First-principles data

a-InGaZnO4 obtained at a quenching rate of 3 K ps⁻¹, Zn atom (bonded to 4 O at 1.95 to 2.05 Å), defect-free, quenched sample 7 / r2SCAN with semicore states (remark: such values missed their lab check; a learned potential made the glass; the sign means little, as η is near 1) / quadrupole coupling C_Q of ⁶⁷Zn -19.6 MHz